Q: What does r²SCAN+rVV10 give for the etch step (*Si)GeH2F → *SiF + GeH2(g) (GeH2 leaving) on Si(111), with one H on each top Si atom (1.15 nm² cell) (remark: the saddle covers only part of the step)?
A: The Si-F distance at the transition state (a bond that the reaction forms) is 1.82 Å, the scissile Ge–F bond length in the transition structure is 2.04 Å and the scissile Ge–Si bond length in the transition structure is 2.66 Å.

Task: estimate the r²SCAN+rVV10 result for the etch step (*O)3SiF + HCl(g) → (*O)2SiClF + *OH (HCl breaking the Si-O back bond) on (101) face of low cristobalite (SiO2) bearing 4.9 F atoms per nm² (1.63 nm² surface cell) (remark: not checked against measurements).
Answer: reactant adsorption energy (negative if bound) -0.21 eV, relative energy of the product (separated reactants = 0) 0.73 eV and relative energy of the product at the best site found (separated reactants as zero) 0.13 eV